First-principles data

Calculations on Na20Pd10S19O in Cm, No. 8 with HSE12 yield a calculated widest gap near the Fermi level of 2.468 eV and a calculated gap between filled and empty levels of 2.468 eV.

With r2SCAN, we obtain for the Mo_Zr defect (5-fold site) in Zr4N3 in P-1, No. 2 (on 1 of 16 sublattice sites) a density of states within about 0.4 eV of the Fermi level of 0.409 states/eV per atom.

With PBEsol, we obtain for Au3Sb2 in R-3m, No. 166 a density of states within about 0.4 eV of the Fermi level of 0.434 states/eV per atom.

Calculations on the (100) face of SrMgAu5 in I-4m2, No. 119 (7.1-Å-thick slab) with rev-vdW-DF2 yield a work function of 4.70 eV.

With r2SCAN+SOC, we obtain for the neutral La_Zn defect (site 3 of 3) in La2CuZn4Al3 in P-4m2, No. 115 (supercell size: 30 atoms) a density of states within about 0.4 eV of the Fermi level of 0.425 states/eV per atom.

Calculations on Zr7TaAu2C4As2 in Cm, No. 8 (two solute atoms far from each other) with r2SCAN yield a shortest distance between the two Ta atoms of 5.741 Å.

Calculations on the Pb_Ca defect in CaYS2 in R-3m, No. 166 (on 1 of 7 sublattice sites) with HSE06 yield a substitution energy of 4.17 eV.

Calculations on the (100) face of Zr2Al3 in Fdd2, No. 43 (11.9-Å-thick slab) with r2SCAN yield a work function of 3.83 eV.

With r2SCAN, we obtain for the (110) face of Zr2Ni2In in Cmmm, No. 65 (11.3-Å-thick slab) a surface energy of 2.03 J/m2.

With HSE06, we obtain for the (001) face of ZrPdGe in Pnma, No. 62 (3.8-Å-thick slab) a calculated band gap of 0.00 eV.

Calculations on Au substituting for Hg in BaHg2 in Imma (1 in 16) with r2SCAN+SOC yield a density of states within about 0.4 eV of the Fermi level of 0.662 states/eV per atom.

Calculations on the (10-10) face of Sc3Ga in P6_3/mmc, No. 194 (10.7-Å-thick slab) with r2SCAN yield a surface energy of 1.42 J/m2.